Simulation summary

ZrNb intermetallic (P4/nmm, no. 129) by r2SCAN → CIE L* 80, CIELAB a* (+ red, − green) 4, CIELAB b* (+ yellow, − blue) 3, chroma C* 5
palladium silicide Pd2Si (Pnma, no. 62) by r2SCAN → CIE L* 79, CIELAB a* (+ red, − green) -2, CIELAB b* (+ yellow, − blue) 3, chroma C* 4
barium lanthanum sulfide Ba2LaS3 (C2/m, no. 12) by r2SCAN+rVV10 → CIE L* 29, CIELAB a* (+ red, − green) 3, CIELAB b* (+ yellow, − blue) -16, chroma C* 17
ScMg3Ir8 intermetallic (P3m1, no. 156) by r2SCAN → CIE L* 84, CIELAB a* (+ red, − green) -3, CIELAB b* (+ yellow, − blue) 4, chroma C* 5
Sc3Ru4In intermetallic (R-3m, no. 166) by r2SCAN → CIE L* 69, CIELAB a* (+ red, − green) -1, CIELAB b* (+ yellow, − blue) -4, chroma C* 4
LaRuSn3 intermetallic (I4mm, no. 107) by r2SCAN → CIE L* 77, CIELAB a* (+ red, − green) -1, CIELAB b* (+ yellow, − blue) 6, chroma C* 6
ZrPdPt4 intermetallic (C2/m, no. 12) by r2SCAN → CIE L* 80, CIELAB a* (+ red, − green) 2, CIELAB b* (+ yellow, − blue) 5, chroma C* 5
Mg2InSi (P21/m) by r2SCAN → CIE L* 84, CIELAB a* (+ red, − green) -3, CIELAB b* (+ yellow, − blue) -4, chroma C* 5
indium iridium telluride InIr4Te8 (F-43m, no. 216) by r2SCAN+rVV10 → CIE L* 69, CIELAB a* (+ red, − green) -2, CIELAB b* (+ yellow, − blue) -1, chroma C* 2
strontium platinum silver nitride Sr2PtAgN (P4/mmm, no. 123) by r2SCAN → CIE L* 71, CIELAB a* (+ red, − green) 0.00, CIELAB b* (+ yellow, − blue) -2, chroma C* 2
Sc2NiPd intermetallic (P4/mmm, no. 123) by r2SCAN → CIE L* 69, CIELAB a* (+ red, − green) 4, CIELAB b* (+ yellow, − blue) 10, chroma C* 11
SrY2Pt9 intermetallic (R-3m, no. 166) by r2SCAN → CIE L* 82, CIELAB a* (+ red, − green) 0.00, CIELAB b* (+ yellow, − blue) 5, chroma C* 5